## tetragonal Zr2Sc2Y [P4/mbm]
DFT-r2SCAN results
interband ε_2 at 0.5 eV: 38
interband ε_2 at 0.75 eV: 36
interband ε_2 at 1 eV: 32
interband ε_2 at 1.25 eV: 30
interband ε_2 at 1.5 eV: 26
interband ε_2 at 2 eV: 24

## tetragonal ordered CaIn0.2Ga0.8 [P4/mmm]
DFT-r2SCAN results
Ca 3d partial density of states at the Fermi level per eV per Ca atom: 0.30
In 5s partial density of states at the Fermi level per eV per In atom: 0.046
In 5p partial density of states at the Fermi level per eV per In atom: 0.50
Ga 4s partial density of states at the Fermi level per eV per Ga atom: 0.040
Ga 4p partial density of states at the Fermi level per eV per Ga atom: 0.49

## triclinic TiPaFe2O6 [P1]
DFT-HSE06 results
theoretical E_gap: 2.14 eV

## TaNi6Zn [P4/mmm]
DFT-r2SCAN results
reflectance at 450 nm: 60 %
reflectance at 550 nm: 66 %
reflectance at 633 nm: 70 %
reflectance at 650 nm: 69 %